Computed values

monoclinic intermetallic PdBi in No. 14, structure optimized with r2SCAN, axes chosen so that b > c > a by HSE06 + Boltzmann transport with a constant mean free path (remark: not checked against measurements) -> transverse orbital magnetoresistance Δρ/ρ at Bλ = 100 T nm (averaged over three axes) 3.5 %, transverse orbital magnetoresistance Δρ/ρ at Bλ = 1000 T nm (averaged over three axes) 62 %, relative resistivity change from orbital motion in a longitudinal magnetic field, averaged over three axes at Bℓ = 100 T nm 2.0 %, relative resistivity change from orbital motion in a longitudinal magnetic field, averaged over three axes at Bℓ = 1000 T nm 33 %
FeB-type titanium monosilicide, monocrystalline with (111) top facet, current flow along [01-1], zero surface specularity by r²SCAN + a Boltzmann size-effect model (remark: not checked against measurements; its bulk resistivity comes from a calculation that missed its lab check) -> line resistivity at 295 K (5 nm CD, aspect ratio 1) 81.1 μΩ-cm, line resistivity at 295 K (10 nm CD, aspect ratio 1) 50.6 μΩ-cm, line resistivity at 295 K (20 nm CD, aspect ratio 1) 35.0 μΩ-cm
a-SiCN:H with 39 at.% H (modeled as Si36N22C28H54), reaction Si-C + HCl → Si-Cl + H-C of one molecule with one Si-C bond, for cleavage of one typical 1.85 Å bond between the Si under attack (bound to 1 H, 1 N, 2 C) and the departing C (bound to 1 H, 3 Si, at 106°, 110° and 116° to that bond) by r²SCAN on r²SCAN+rVV10 geometries (remark: not checked against measurements; the glass is a bond-switching model) -> insertion energy of the intact molecule from the gas phase to a site beside the bond in the empty glass 0.05 eV
P21/c monoclinic phase of HfO2 with Ca dopants at 3.12% of cation sites and charge-neutralizing O vacancies at 1.56% of sites, epitaxially strained to the (001) plane of the polar phase at -2% biaxial strain, in its own lowest-energy orientation, single Hf31CaO63 SQS by r²SCAN+rVV10 -> Ca effective coordination number 5.8, average length of bonds to Ca 2.245 angstrom, Hf effective coordination number 6.6, average length of bonds to Hf 2.105 angstrom, O effective coordination number 3.4, average length of bonds to O 2.107 angstrom
a-InGaZnO (In:Ga:Zn = 2:1:2), O atom (bonded to 3 In; 3.89 Å from the defect) at an O vacancy holding one H (charge -1; as H on metal; the missing O was bonded to 1 In, 1 Ga and 2 Zn; nearest metals Ga at 1.5 Å, In at 1.9 Å, Zn at 2.2 Å, In at 3.0 Å and In at 3.6 Å) by r2SCAN meta-GGA (remark: such values missed their lab check; a learned potential made the glass; metals trap two of the electrons, and in HSE06 such forms are almost never as stable as charge +1) -> oxygen-17 quadrupolar coupling C_Q 4.81 MHz, electric field gradient asymmetry parameter 0.79
fcc Ca in Fm-3m, (111) top surface, current along [10-1], single crystal with fully diffuse surfaces by r²SCAN + a Boltzmann size-effect model (remark: not checked against measurements) -> line resistivity at 295 K (5 nm CD, aspect ratio 1) 30.7 μΩ-cm, line resistivity at 295 K (10 nm CD, aspect ratio 1) 18.4 μΩ-cm, line resistivity at 295 K (20 nm CD, aspect ratio 1) 12.1 μΩ-cm
cubic elemental tantalum in No. 229, freestanding nanowire (growth direction [111], diameter 0.98 nm), 12 atoms per unit cell by PBEsol on rescaled r²SCAN geometries (remark: not checked against measurements) -> energy per atom relative to the bulk crystal at 0 K 1.274 eV/atom, surface excess energy based on nominal area at 0 K 2.81 J/m2
amorphous-state AlOF, ligand transfer F* + Al(CH3)3 → CH3* + AlF(CH3)2, which hands CH3 to a top Al atom (originally bonded to 4 F and 2 O), 1.39 nm² supercell by r²SCAN+rVV10 (remark: one site of one small amorphous model; the starting site has a lower form) -> ΔZPE_ads (before reaction) 0.01 eV, zero-point contribution to the reaction energy with reactants and products both at infinite separation 0.04 eV